Calculated properties

At the PBE0-D3(BJ) on r2SCAN+rVV10 geometries level, the reaction Si-CH3 + H2O → Si-OH + CH4 of one molecule with one Si-CH3 bond in hydrogenated amorphous silicon carbide (SiC:H) with 42% H (modelled as Si40C44H60) (at one 1.88 Å bond picked as typical, with the attacked Si bonded to 1 H and 3 C, and the leaving C to 3 H and 1 Si at angles of 109°, 111° and 115° to the bond) (remark: the glass is a bond-switching model) shows a theoretical gap of the cell at Γ (before the molecule comes) of 4.47 eV, a theoretical gap of the cell at Γ (with the molecule beside it, before it reacts) of 4.45 eV, a theoretical gap of the cell at Γ (at the transition state) of 4.40 eV and a theoretical gap of the cell at Γ (in the product) of 4.44 eV.